formula & space group & system & method & result \\
\hline
Al₂Si₂O₇ & No. 41 & - & r2SCAN & shear elastic modulus 32 GPa; Young's modulus E 82 GPa \\
Bi₃GeVMoO₁₂ & No. 1 & (10-1) facet & r2SCAN & surface energy σ 0.6 J/m^2 \\
copper zinc oxide Cu₂ZnO₄ & No. 141 & - & r²SCAN+U & magnetic moment 0.0 μB/atom \\
TlAcTe2 & R-3m & - & r²SCAN+rVV10 & K_0 31 GPa \\
Si₃O₄ & No. 5 & neutral vacant silicon site (VSi) & r2SCAN & net moment change per monovacancy (ΔM_vac) 0.00 μ_B \\
potassium molybdenum oxide K₂MoO₄ & No. 227 & neutral vacant oxygen site (VO) & r2SCAN & net moment change per monovacancy (ΔM_vac) 0.00 μ_B \\
potassium palladium sulfide K₂PdS & No. 67 & - & HSE06 & mean atomic volume 29 Å³ per atom \\
ZnAl₆GeP₈ & No. 8 & - & r2SCAN & formation energy from the elements -0.6 eV per atom \\
ordered MnCoNiSn₀.₅Ge₀.₅ & No. 166 & (01-18) facet & r2SCAN & surface energy σ 1.6 J/m^2 \\
titanium tungsten nitride Ti₄WN₅ & No. 87 & - & r2SCAN & mean atomic volume 10 Å³ per atom \\
RbY₃HfZrO₉ & No. 11 & - & PBEsol & crystallographic density D_x 6.08 g/cc; signed distance to the hull of all other phases (positive above) 49 meV per atom \\
MnNi & P21/m & - & r2SCAN & crystallographic density D_x 7.62 g/cc; signed distance to the hull of all other phases (positive above) 24 meV per atom; atomisation energy per atom 4.21 eV per atom; density of states at the Fermi level 0.41 per eV per atom \\
Tl2Ge2O7 & Fd-3m & - & r2SCAN & magnetic moment 0.0 μB/atom \\
strontium scandium hafnium nitride SrScHf₂N₄ & No. 166 & (01-18) facet & r2SCAN & surface energy σ 1.2 J/m^2 \\
Sr₃GeO₄(O₂) & No. 60 & - & HSE06 & computed direct gap E_g^dir 5.30 eV; computed band-gap energy (incl. SOC) 5.29 eV \\
LaPd7 & P63/mmc & - & r2SCAN & formation energy from the elements -0.4 eV per atom \\